First-principles data

rhombohedral MoS₂(0001)/HfS₂(0001) interface by r²SCAN+rVV10 with HSE06 band edges → valence-band offset (MoS₂ minus HfS₂) 1.13 eV, conduction-band offset (MoS₂ minus HfS₂) 0.690 eV
film of NiSb₂(110) on KNdTe₂(0001) by r²SCAN+rVV10 with HSE06 band edges (remark: this method failed a lab check: a barrier's change between two metals on one substrate; 4f levels left out) → electron injection barrier 1.67 eV, hole injection barrier -0.0796 eV